Calculated properties

According to PBEsol on HSE06 geometries, a Ge dangling bond (backed by two Si and one Ge) (charge -1; 0.3 Å into the Si0.5Ge0.5 from the interface; nearest its centre are Ge at 0.0 Å, Si at 2.4 Å and Si at 2.5 Å) in a stack of SiO2 on fully relaxed (001) Si0.5Ge0.5 (remark: atoms' shifts narrowly missed their lab check; one small model of the interface; the alloy is an ordered stand-in) has an initial-state Ge 2p BE with the defect minus that without it, for one atom 0.0 Å from the defect center of -1.21 eV, an initial-state Si 2p BE with the defect minus that without it, for one atom 2.4 Å from the defect center of -0.69 eV, an initial-state Si 2p BE with the defect minus that without it, for one atom 2.5 Å from the defect center of -0.58 eV, an initial-state Ge 2p BE with the defect minus that without it, for one atom 2.5 Å from the defect center of -0.54 eV, an initial-state O 1s BE with the defect minus that without it, for one atom 3.2 Å from the defect center of -0.35 eV and an initial-state O 1s BE with the defect minus that without it, for one atom 3.3 Å from the defect center of -0.53 eV. At the PBEsol on HSE06 geometries level, a Si dangling bond (backed by one Ge, one O and one Si) (charge +1; 0.9 Å into the Si0.75Ge0.25 from the Si0.75Ge0.25/SiO2 interface at the channel's upper face; nearest its centre are Si at 0.0 Å, O at 1.6 Å and Si at 2.3 Å) in a stack of HfO2/SiO2 gate stack on Si0.75Ge0.25(001) biaxially strained to Si (remark: atoms' shifts narrowly missed their lab check; one small model of the interface; the alloy is an ordered stand-in) shows an initial-state Ge 2p BE with the defect minus that without it, for one atom 3.3 Å from the defect center of 0.41 eV, an initial-state Ge 2p BE with the defect minus that without it, for one atom 3.4 Å from the defect center of 0.43 eV, an initial-state O 1s BE with the defect minus that without it, for one atom 3.7 Å from the defect center of 0.19 eV, an initial-state Si 2p BE with the defect minus that without it, for one atom 3.8 Å from the defect center of 0.34 eV, a defect-induced chemical shift of the silicon 2p binding energy (initial state, one atom, 3rd highest value among 3 environments at 3.9 Å from the defect centre) of 0.16 eV and an initial-state Si 2p binding-energy shift caused by the defect (mean over 3 atoms 3.9 Å from the defect's centre, the 2nd highest in value of 3 sorts there) of 0.31 eV.